Simulation summary

| Crystal | Symmetry | Case | Theory | Remark | Number density of defects degrading the 300 K lattice thermal conductivity by 10% [cm^-3] | Number density of defects degrading the 300 K lattice thermal conductivity by 50% [cm^-3] |
|---|---|---|---|---|---|---|
| beta-Ga2O3 | C2/m | Se on O's site, threefold (two octahedral Ga neighbors) O site, charge +2, Se relaxed off the site, no free-carrier scattering, averaged over directions | r2SCAN + T-matrix and Boltzmann transport | this method missed its lab check on dopants that give free carriers; the defect's scattering is probably a little low | 2.1e+19 | 3.3e+20 |
| 4H-SiC | P63mc | Ba on C's site, 4H polytype, hexagonal (h) C site, charge +2, 2 unpaired electrons, no free-carrier scattering, averaged over directions | HSE06 (partly with r2SCAN force constants) + T-matrix and Boltzmann transport | the same calculation in r2SCAN missed its lab check on dopants that give free carriers; the defect's scattering is probably a little low; leaves out scattering by the defect's spin or reorientation; from a small supercell, whose images affect the defect strongly | 1.9e+18 | 3e+19 |